r²SCAN+rVV10 predicts that Tl2RhBr6 (Fm-3m) has a mean Bader charge (Tl) of 0.75 e, a mean Bader charge (Rh) of 0.81 e and a mean Bader charge (Br) of -0.38 e.

r²SCAN+rVV10 gives Cs5PbS4 (Pmmn) a mean Bader charge (Cs) of 0.78 e, a mean Bader charge (Pb) of 1.00 e and a mean Bader charge (S) of -1.22 e.

r²SCAN+rVV10 gives VTe2 (R3m) a mean Bader charge (V) of 1.12 e and a mean Bader charge (Te) of -0.56 e.

r²SCAN+rVV10 gives La2SbS (R-3m) a mean Bader charge (La) of 1.58 e, a mean Bader charge (Sb) of -1.65 e and a mean Bader charge (S) of -1.52 e.

r2SCAN meta-GGA gives KCN5O3 (P2/c) a mean Bader charge (K) of 0.90 e, a mean Bader charge (C) of 1.48 e, a mean Bader charge (N) of -0.16 e and a mean Bader charge (O) of -0.53 e.

r2SCAN meta-GGA gives IrPd2Zn3 (P4/mmm) a mean Bader charge (Ir) of -0.73 e, a mean Bader charge (Pd) of -0.43 e and a mean Bader charge (Zn) of 0.53 e.

r2SCAN meta-GGA gives NaHg2O2Br (P6_222) a mean Bader charge (Na) of 0.89 e, a mean Bader charge (Hg) of 0.90 e, a mean Bader charge (O) of -1.02 e and a mean Bader charge (Br) of -0.65 e.

r²SCAN+U gives Sr4Fe3O10 (P-1) a mean Bader charge (Sr) of 1.62 e, a mean Bader charge (Fe) of 1.90 e and a mean Bader charge (O) of -1.22 e.

r²SCAN+rVV10 predicts that Co3PtSe8 (C2/m) has a mean Bader charge (Co) of 0.54 e, a mean Bader charge (Pt) of 0.12 e and a mean Bader charge (Se) of -0.22 e.

r2SCAN meta-GGA predicts that Cs4BaF6 (R-3c) has a mean Bader charge (Cs) of 0.90 e, a mean Bader charge (Ba) of 1.65 e and a mean Bader charge (F) of -0.88 e.

r2SCAN meta-GGA predicts that CuAuS (Cmcm) has a mean Bader charge (Cu) of 0.49 e, a mean Bader charge (Au) of 0.05 e and a mean Bader charge (S) of -0.54 e.

r2SCAN meta-GGA predicts that CaAg6Ga2 (P4/mmm) has a mean Bader charge (Ca) of 1.42 e, a mean Bader charge (Ag) of -0.17 e and a mean Bader charge (Ga) of -0.20 e.

r2SCAN meta-GGA predicts that Zr3Ti2Ni3 (P6_3/mcm) has a mean Bader charge (Zr) of 1.13 e, a mean Bader charge (Ti) of 1.03 e and a mean Bader charge (Ni) of -1.82 e.

r²SCAN+U gives Ba3MgMo2O9 (C2) a mean Bader charge (Ba) of 1.59 e, a mean Bader charge (Mg) of 1.77 e, a mean Bader charge (Mo) of 2.59 e and a mean Bader charge (O) of -1.30 e.

r2SCAN meta-GGA gives SrLaIn (Pnma) a mean Bader charge (Sr) of 1.16 e, a mean Bader charge (La) of 1.05 e and a mean Bader charge (In) of -2.20 e.

r²SCAN+rVV10 gives C8H5F3OS (P21/c) a mean Bader charge (C) of 0.32 e, a mean Bader charge (H) of 0.08 e, a mean Bader charge (O) of -1.15 e, a mean Bader charge (S) of 0.21 e and a mean Bader charge (F) of -0.67 e.

r2SCAN meta-GGA predicts that TiPd12Sn3 (P4/mmm) has a mean Bader charge (Ti) of 1.60 e, a mean Bader charge (Pd) of -0.35 e and a mean Bader charge (Sn) of 0.86 e.

r²SCAN+U predicts that AgCuO2 (C2) has a mean Bader charge (Ag) of 0.90 e, a mean Bader charge (Cu) of 1.12 e and a mean Bader charge (O) of -1.01 e.

r²SCAN+rVV10 gives Sn3SeS2 (Immm) a mean Bader charge (Sn) of 1.00 e, a mean Bader charge (Se) of -0.92 e and a mean Bader charge (S) of -1.05 e.

r²SCAN+rVV10 gives AgGe5Te6 (C2/m) a mean Bader charge (Ag) of 0.19 e, a mean Bader charge (Ge) of 0.41 e and a mean Bader charge (Te) of -0.37 e.

r2SCAN meta-GGA predicts that ordered Cd0.2Zn0.8Se (R3m) has a mean Bader charge (Cd) of 0.79 e, a mean Bader charge (Zn) of 0.84 e and a mean Bader charge (Se) of -0.83 e.

r2SCAN meta-GGA gives La3Ag3Ga8 (Immm) a mean Bader charge (La) of 1.42 e, a mean Bader charge (Ag) of -0.38 e and a mean Bader charge (Ga) of -0.39 e.

r2SCAN meta-GGA gives Ti2VSe4 (C2/m) a mean Bader charge (Ti) of 1.57 e, a mean Bader charge (V) of 1.24 e and a mean Bader charge (Se) of -1.09 e.

r2SCAN meta-GGA predicts that RbKCdF4 (I4mm) has a mean Bader charge (Rb) of 0.90 e, a mean Bader charge (K) of 0.90 e, a mean Bader charge (Cd) of 1.47 e and a mean Bader charge (F) of -0.82 e.